Computed values

With PBE0-D3(BJ)//ωB97X-D3(BJ), we obtain for the gas-phase DI channel e⁻ + FeOBr2 → 2e⁻ + FeBr2⁺ + O (remark: not checked against measurements; the double hybrid and the other functionals disagree) a thermodynamic threshold energy at 0 K of 11.87 eV.

With transition-state theory on r2SCAN+rVV10, we obtain for the reaction O-H* + GaMe3 → O-GaMe2* + CH4 (GaMe3 = trimethylgallium) on amorphous HfO2 with 6.7 OH per nm² (1.19 nm² cell, gas at 10 Pa) (remark: this method missed its lab check on sticking probabilities; one patch of a glass that a learned potential made) a log10 of the site-normalized net reaction rate in s⁻¹ at 150 °C, with competing channels neglected of 4.4, a log10 of the site-normalized net reaction rate in s⁻¹ at 250 °C, with competing channels neglected of 4.2, a log10 of the site-normalized net reaction rate in s⁻¹ at 350 °C, with competing channels neglected of 3.5 and a log10 of the site-normalized net reaction rate in s⁻¹ at 450 °C, with competing channels neglected of 2.9.

Calculations on CoSi2 (Fm-3m, no. 225) (fluorite-type structure, under a constant hydrostatic pressure of 4 GPa, in shear on (001) along [110], other stresses relaxed, stress and strain counted from the hydrostatic state) with r2SCAN meta-GGA (remark: the structure may change to another form before the highest stress; past the first instability in r2SCAN) yield a ΔV/V0 at shear strain γ = 14.9% of 0.6 %, a ΔV/V0 at shear strain γ = 15.8% of 0.7 %, a ΔV/V0 at shear strain γ = 16.6% of 0.8 %, a ΔV/V0 at shear strain γ = 17.5% of 0.9 %, a ΔV/V0 at shear strain γ = 21% of 1.2 % and a ΔV/V0 at shear strain γ = 24.5% of 1.6 %.

With optB88-vdW//r2SCAN+rVV10, we obtain for the reaction [C5H14NSi]* + HfCp2Me2 → Me* + [C5H14NSi]Hf(C5H5)2Me* (HfCp2Me2 = bis(cyclopentadienyl)dimethylhafnium) at a full inhibitor layer of (dimethylamino)trimethylsilane (bound by SiMe3(NMe2) → SiC5H14N* + ½ H2; 2.0 per nm²) on clean (110) facet of W (1.48 nm² cell) (remark: not checked against measurements; other bonds change too) a reaction energy to the adsorbed products, relative to the separated reactants of -0.07 eV.

Calculations on ZnO (space group P63mc) doped with 1.2×10²¹ cm⁻³ Br (2.78% of the O sublattice) (periodic array of neutral dopants, at the undoped r2SCAN lattice, no spin-orbit coupling) with HSE06 on r2SCAN geometries (remark: this method missed its lab check) yield an optical effective mass along the c axis (undoped host, rigid bands, same electron concentration) of 0.435 m_e and a rigid-band optical mass m*_opt perpendicular to c of the undoped crystal at matched electron density of 0.453 m_e.

With a collision-limit estimate on ωB97M-V//PBE0-D3(BJ), we obtain for the gas-phase reaction [CdF2]2 → 2 CdF2 (remark: not checked against measurements) a log₁₀ of the upper-bound high-pressure-limit rate coefficient in s⁻¹ at 200 °C of 0.8, a log₁₀ of the upper-bound high-pressure-limit rate coefficient in s⁻¹ at 300 °C of 3.5 and a log₁₀ of the upper-bound high-pressure-limit rate coefficient in s⁻¹ at 400 °C of 5.5.

Calculations on the reaction MoCl5 → MoCl4* + Cl* at a full inhibitor layer of (dimethylamino)trimethylsilane (bound by SiMe3(NMe2) + H* → SiC3H9* + C2H7N; 3.0 per nm²) on hydroxylated (-111) surface of monoclinic ZrO2, with 4.5 bridging OH groups per nm² (1.33 nm² cell, gas at 10 Pa) with transition-state theory on r2SCAN+rVV10 (remark: not checked against measurements; from a constrained structure, not a true saddle; in the adsorbed product the ligand only bridges to the surface; the product can fall back, so it assumes a further step that takes 1 s; the top may be a constrained point on the way into the layer; with estimated vibrations) yield a log10 of the site-normalized net reaction rate in s⁻¹ at 250 °C, with competing channels neglected of -13.2, a log10 of the site-normalized net reaction rate in s⁻¹ at 400 °C, with competing channels neglected of -13.4 and a log10 of the site-normalized net reaction rate in s⁻¹ at 550 °C, with competing channels neglected of -13.5.

Calculations on the aqueous equilibrium [Cu(SO4)(H2O)5] ⇌ [Cu(SO4)(OH)(H2O)3]⁻ + H2O + H⁺ (ligand, in any protonation state: sulfate) with ωB97M-V/SMD//B3LYP-D4 with no outer waters and a literature proton hydration energy (remark: this method missed its lab check; the method's mean absolute error on like measurements is 4.1 log units) yield a −log Ka at 25 °C of 5.9 and a standard Gibbs free energy of reaction at 25 °C of 33.4 kJ mol⁻¹.

Calculations on the gas-phase reaction S(NEtMe)2 → SH(NEtMe) + MeN=CHMe with r2SCAN-D4//PBE0-D3(BJ) (remark: not checked against measurements) yield a ΔH‡_298K for a single step of 351.9 kJ mol⁻¹.

With ωB97M-V//PBE0-D3(BJ), we obtain for the gas-phase reaction SiPh(OMe)3 + NH3 → Si(NH2)(OMe)3 + C6H6 (remark: not checked against measurements) a ΔH_298K for the reaction of -58.6 kJ mol⁻¹, a G(products) − G(reactants) at 298 K and 1 bar of -62 kJ mol⁻¹, a G(products) − G(reactants) at 500 K and 1 bar of -66 kJ mol⁻¹ and a G(products) − G(reactants) at 700 K and 1 bar of -70 kJ mol⁻¹.

With r2SCAN+rVV10 + transition-state theory with a kT/h prefactor, we obtain for regular Zn-O bonding site near the all-amorphous interface of SiO2 on InGaZnO4 (0.6 Å into the amorphous SiO2 from interface 1, total charge 0, reaction: Zn-O + HCl → Zn-Cl + H-O) (remark: one path at one site in one model; not checked against measurements) a base-10 logarithm of the zero-point-corrected forward rate in s⁻¹ at 125 °C of -19.7, a base-10 logarithm of the zero-point-corrected forward rate in s⁻¹ at 400 °C of -6.1, a decadic logarithm of the ZPVE-corrected rate constant of the reverse reaction in s⁻¹ at 125 °C of 8.6 and a decadic logarithm of the ZPVE-corrected rate constant of the reverse reaction in s⁻¹ at 400 °C of 10.6.

With PBE0-D3(BJ)/SMD//B3LYP-D4 with no outer waters, we obtain for the aqueous conversion of [Cu(CH4N2S)(H2O)5]²⁺ (octahedral, doublet, ligand bound by 1 S) to [Cu(CH4N2S)(H2O)4]²⁺ (square pyramidal, doublet, ligand bound by 1 S) (balanced by liquid water; ligand, in any protonation state: thiourea) (remark: not checked against measurements; a structure keeps a stray imaginary mode) a standard Gibbs free energy change at 25 °C of -4.8 kJ mol⁻¹.

Calculations on the prereaction complex for Si(CH3)3(OCH3)(g) + Si(NH2)(OSiH3)3(g) → Si(CH3)3(NH2)(g) + Si(OCH3)(OSiH3)3(g) (singlet; second reactant: a molecular model of an amino group on oxide; surface modeled: silicon oxynitride) with PW6B95-D3(BJ)//ωB97X-D3(BJ) (remark: not checked against measurements) yield an enthalpy at 298 K with respect to the infinitely separated reactants of -32.5 kJ mol⁻¹.

Calculations on EtNH2 adsorbed on bare NiSi(010), in the setting Pnma, whose b is the shortest axis (coverage 0.89 per nm², intact) with rev-vdW-DF2 (remark: the thin slab distorts; the surface is metastable, as it has a lower form) yield a closest bonding distance of adsorbate N to surface Si of 1.96 Å.

With harmonic transition-state theory on RPBE//rev-vdW-DF2, we obtain for loss of one H atom from adsorbed SiHN(CH3)2 to the surface, forming SiN(CH3)2* and H*, on Si-terminated TaSi2(10-12) a base-10 logarithm of the forward reaction rate constant in s⁻¹ at 200 °C of 13.0, a base-10 logarithm of the forward reaction rate constant in s⁻¹ at 300 °C of 13.1, a base-10 logarithm of the forward reaction rate constant in s⁻¹ at 400 °C of 13.1 and a log10 of the reverse rate coefficient in s⁻¹ per surface site at 300 °C, for unit coverages of the reacting species of 9.0.

Calculations on the gas-phase dissociative electron attachment e⁻ + Rh(hfac)(CO)2 → Rh(hfac)(CO)⁻ + CO (hfac: hexafluoroacetylacetonato) with r2SCAN-D4//ωB97X-D3(BJ) (remark: not checked against measurements) yield a thermodynamic threshold energy at 0 K of 0.03 eV.

Calculations on the electron-attachment-induced cleavage of vapor-phase SnF2Br into neutral SnF2 and the atomic bromine anion with r2SCAN-D4//ωB97X-D3(BJ) (remark: not checked against measurements) yield a thermodynamic threshold energy at 0 K of -2.01 eV.

Calculations on the gas-phase ligand exchange MoOCl4 + Zn(C2H5)2 → MoO(C2H5)Cl3 + Zn(C2H5)Cl with ωB97M-V//ωB97X-D3(BJ) (remark: not checked against measurements) yield a 298 K reaction enthalpy of -101.6 kJ mol⁻¹, a molar Gibbs energy change on reaction at 100 °C and a pressure of 1 bar of -101.2 kJ mol⁻¹, a molar Gibbs energy change on reaction at 200 °C and a pressure of 1 bar of -101.4 kJ mol⁻¹, a molar Gibbs energy change on reaction at 300 °C and a pressure of 1 bar of -101.6 kJ mol⁻¹ and a molar Gibbs energy change on reaction at 400 °C and a pressure of 1 bar of -101.8 kJ mol⁻¹.

With ωB97M-V//ωB97X-D3(BJ), we obtain for gaseous BH2(AsH3) (name: (arsine)dihydridoboron) (remark: not checked against measurements; the neutral has a lower form) a vertical ionisation energy (VIE) of 6.63 eV, an adiabatic ionization energy (AIE) of 6.45 eV and an EA_ad (rearranged anion structure) of 3.56 eV.

With r2SCAN meta-GGA, we obtain for an In atom (with a share of the trapped electrons; neighbours O at 2.07, 2.17 and 2.24 Å; nearest metal In at 2.91 Å; 1.82 Å from the defect) at an O vacancy (charge 0; the missing O was bonded to 2 In, 1 Ga and 1 Zn; nearest metals In at 1.8 Å, In at 1.9 Å, Ga at 2.2 Å, Zn at 2.5 Å and Ga at 3.6 Å) in amorphous In-Ga-Zn-O (In:Ga:Zn = 1:3:2) (remark: a learned potential made the glass) a change in atomic-sphere s occupancy Δns (same atom, with the defect minus without) of 0.15.

With PBEsol + Boltzmann transport with a constant mean free path, we obtain for Y5Ni2Bi (I4/mcm) (r2SCAN structure) (remark: the same calculation in r2SCAN missed its lab check) a low-field ordinary Hall constant at 295 K for a field applied along the a direction (positive if hole-like) of 2.50 ×10⁻¹⁰ m³/C, a low-field ordinary RH (295 K, H ∥ c) of -6.38 ×10⁻¹⁰ m³/C and an orientationally averaged weak-field ordinary Hall coefficient at 295 K of -0.459 ×10⁻¹⁰ m³/C.

Calculations on the gas-phase abstraction TiCpCl3 + H → TiCpCl2 + HCl with r2SCAN-D4//ωB97X-D3(BJ) (remark: the same calculation in ωB97M-V missed its lab check on transition metals' reaction enthalpies) yield a 298 K reaction enthalpy of -54.4 kJ mol⁻¹.

Calculations on the H_i–O_i pair in monoclinic Ga2O3 (charge +1, at a 3-fold site of O, C1 symmetry) with HSE06 at r2SCAN's lattice yield a d_min(H–O) at the defect (80-atom host supercell, 1 k-point) of 1.006 Å, a d(H···O) to the closest acceptor faced by the defect H (80-site supercell, 1 k-point) of 1.497 Å and an oxygen–oxygen bond distance in the defect centre (cell of 80 sites, Brillouin zone sampled at one point) of 1.405 Å.

Calculations on wurtzite AlN with Mg on 8.33% of the cation sites and Zr on 8.33% of the cation sites ((0001) film at -2% biaxial strain, one quasi-random Al40Mg4Zr4N48 cell) with r2SCAN+rVV10 (remark: this method missed its lab check) yield an electromechanical coupling factor kt² of 6.2 %.